Compound; Symmetry; Theory; Remark; ΔH_f [eV per atom]
rhombohedral CdHg6Se5Te2; R3m, no. 160; PBEsol; -; -0.2
cubic NbRhPb; F-43m, no. 216; WC; doubtful: it includes the strain energy of another functional's geometry; -0.1
LaGaAl; C2/m; PBEsol; -; -0.6
tetragonal MgY2ScN; P4/mmm, no. 123; PBEsol; -; -0.8
Ba3SiSe4O; R3m; MACE-MPA-0 (machine-learned potential); -; -1.8
In3AlSbP3; Pmm2; HSE06; -; -0.3
trigonal LiFeF6; P312, no. 149; r2SCAN; -; -2.3
orthorhombic SrLiZn2Ga; Imm2, no. 44; r2SCAN; -; -0.2
orthorhombic ZrMoSe4; Pmmn, no. 59; PET-MAD-S 1.6 (machine-learned potential); doubtful: it includes the strain energy of another functional's geometry; -1.0
tetragonal LiTi2As3; P-4m2, no. 115; OFR2; -; -0.7
rhombohedral CaSrNF; R3m, no. 160; PBEsol; -; -1.9
orthorhombic Y2ZrNiCu2Al3; Amm2, no. 38; HSE06; doubtful: it relaxed to a cell whose proportions differ from the given one's by over 8%; -0.5
tetragonal CdMgS2; P4/mmm, no. 123; HSE06; -; -1.1
K2LiF3; C2/c; LDA; doubtful: it includes the strain energy of another functional's geometry; -2.9
cubic Pt7Cu; Fm-3m, no. 225; HSE06; -; -0.1
trigonal Ti5MoAl2C4; P-3m1, no. 164; AM05; -; -0.7
tetragonal MgSn4SeTe4; I4mm, no. 107; LDA; -; -0.4
hexagonal YRuGa; P-6m2, no. 187; r2SCAN+SOC; -; -0.5
Ga4Sb3P; P-43m; rev-vdW-DF2; -; -0.2
BaMnPF; P4/nmm; r2SCAN+rVV10; -; -2.2
cubic Mg2AuIn; Fm-3m, no. 225; MACE-MPA-0 (machine-learned potential); -; -0.3
orthorhombic La2Ru2Zn; Immm, no. 71; r2SCAN-L; -; -0.3
trigonal Ba3S2Te; P-3m1, no. 164; r2SCAN; -; -2.3
tetragonal Mg6InAl; P4/mmm, no. 123; HSE06; doubtful: it includes the strain energy of another functional's geometry; 0.0